Computed values

With PBEsol, we obtain for wurtzite Al₀.₆₇Sc₀.₃₃N alloyed with Y at 8.33% of the cation sites (cell relaxed to zero stress, single Al₂₈Sc₁₆Y₄N₄₈ SQS, lowest-energy polarization inversion path found with no imposed uniformity, 48 f.u.) (remark: not checked against measurements) a polarization reversal barrier of 54.4 meV per formula unit.
Calculations on polar orthorhombic ZrO₂ (space group 29) with cation-site Mn at 6.25% and compensating O vacancies on 3.12% of the O sublattice (zero stress, single Zr₃₀Mn₂O₆₂ SQS, homogeneous polarization switching via Pbcm, O ions crossing the cation planes) with PBEsol (remark: not checked against measurements) yield a polarization reversal barrier of 122.4 meV per formula unit, an E_reversed − E_initial (dopants fixed in place) of 0.2 meV per formula unit and a ½ΔP on switching, c-axis component of 64.2 μC/cm2.
Calculations on dissociative electron attachment to gas-phase CH₃Br yielding H⁻ and CH₂Br with PBE0-D3(BJ)//ωB97X-D3(BJ) (remark: not checked against measurements) yield a thermodynamic threshold (T = 0 K) of 3.53 eV.
Calculations on Li on Zn's site next to a vacancy of In in InGaZnO4 in P2/m (with its cations ordered, on the In site with 6 O neighbours at a mean 2.19 Å, net spin 2 μB at charge 0 and 1 μB at charge -1) with r²SCAN (remark: the same atoms are lower as another defect; such barriers missed their lab check, and real ones can be far lower) yield a classical barrier for electron capture at charge state 0 (configuration-coordinate diagram) of 0.29 eV.
Calculations on the aqueous reaction with reactants Si(CH₃)(OSiH₃)₃ and H₂O and products CH₄ and Si(OH)(OSiH₃)₃ (1 mol dm⁻³ in pure water, undissociated forms, no explicit solvent) with ωB97M-V/C-PCM//B3LYP-D4 (remark: checked against only a few measurements) yield a ΔG_rxn at 25 °C of -103.2 kJ/mol.
Calculations on Fe on Ga's site in beta-Ga2O3 in C2/m (octahedral Ga site, neutral, 5 unpaired electrons, 1e20 defects/cm³) with PBEsol (partly with r²SCAN force constants) + T-matrix and Boltzmann transport (remark: the same calculation in r2SCAN missed its lab check; leaves out scattering by the defect's spin or reorientation; the change in the bonds probably reaches beyond the atoms calculated; the longest shear waves are probably too slow) yield a mean phonon-defect scattering rate at 1 THz (force-constant perturbation only) of 0.018 ns⁻¹.
Calculations on selenium on the sulfur site (Se_S) in 2H-MoS₂ (chemical potentials referenced to the elemental phases) with HSE06 (remark: not checked against measurements) yield a midgap formation energy of 0.31 eV, a stable charge state q at midgap E_F of 0.00 e and a charge-state 0 formation energy (E_F at the VB maximum) of 0.31 eV.
Calculations on an As vacancy near the interface of Al₂O₃ on cation-terminated In₀.₅Ga₀.₅As(001) (4.8 Å deep in In₀.₅Ga₀.₅As from its bottom cation-terminated (001) interface with Al₂O₃ (interface 2), site with 2 Ga and 2 In nearest neighbors) with HSE06 (remark: one site in one model; one charge is only metastable; the defect moves or rebonds away from this site; not converged with the cell's size; this method missed its lab check) yield a Fermi level position above the In₀.₅Ga₀.₅As VBM where the stable charge state changes between -1 and -3 of 1.11 eV, an energy from the -1/-3 defect transition level up to the In₀.₅Ga₀.₅As CBM of -0.59 eV, a -1/-3 trap level above the valence band edge of amorphous Al₂O₃ of 3.01 eV and a depth of the (-1/-3) defect level below the conduction band edge of amorphous Al₂O₃ of 2.42 eV.
Calculations on lone molybdenum adatom on suspended monolayer 1H-MoSe₂ with one oxygen dopant replacing an Se atom of the upper face (deposited from above, final relaxed position) with r²SCAN+rVV10 (remark: this method missed its lab check) yield a z (mid-plane of the sheet = 0) of 2.27 angstrom.
With r²SCAN+rVV10, we obtain for the (11-20) 180° domain wall in wurtzite AlP (armchair domain wall between opposite polarities, +3% biaxial strain transverse to the polar axis) an average aluminum bond length within a domain of 2.406 angstrom, a l_av(Al), domain wall of 2.403 angstrom and an average bond distance around Al in the transition state of domain-wall migration of 2.395 angstrom.
Calculations on a nitrogen interstitial paired with silicon on the hafnium site (Nᵢ–Si_Hf) in m-HfO₂ (charge +2, C1 symmetry, local vibrational mode: the 4th highest of 4, mainly a stretch of O-Si) with r²SCAN (remark: may lie within the host's longitudinal optical band) yield a fraction of the mode's kinetic energy on one O atom 1.68 Å from the defect Si atom of 0.31, a fraction of the mode's kinetic energy localized on the defect's Si atom of 0.23, a fraction of the mode's kinetic energy on one O atom 1.64 Å from the defect Si atom of 0.06, a fraction of the mode's kinetic energy on one O atom 1.74 Å from the defect Si atom of 0.04, a fraction of the mode's kinetic energy on one O atom 1.32 Å from the defect N atom of 0.04 and a fraction of the mode's kinetic energy on one O atom 1.31 Å from the defect N atom of 0.03.
With a collision-limit estimate on PBE0-D3(BJ), we obtain for the gas-phase reaction Hf(NMe2)3(NSi2H6) → Hf(NMe2)3 + NSi2H6 (NSi2H6: disilylamido) (remark: not checked against measurements) a log10 of the upper-bound first-order rate constant (s⁻¹) in the high-pressure limit at 200 °C of -32.8, a log10 of the upper-bound first-order rate constant (s⁻¹) in the high-pressure limit at 300 °C of -23.6 and a log10 of the upper-bound first-order rate constant (s⁻¹) in the high-pressure limit at 400 °C of -17.2.